First-principles data

Crystal & Space group & Functional & Result \\
\hline
PtAg₃ & Pm3̄m, cubic & rSCAN & density of states within about 0.2 eV of the Fermi energy 0.295 states/eV per atom; average electron speed at the Fermi level 9.680 10⁵ m/s \\
Y2CoGe & Amm2 & GGA-PBEsol & density of states within about 0.2 eV of the Fermi energy 0.968 states/eV per atom; average electron speed at the Fermi level 2.276 10⁵ m/s; isotropic shear modulus μ (Hill approximation) 30.32 GPa; polycrystalline Young's modulus (Hill) 81.36 GPa; Poisson's ratio (Hill) 0.342; polycrystalline longitudinal elastic wave velocity v_l 4.499 km/s \\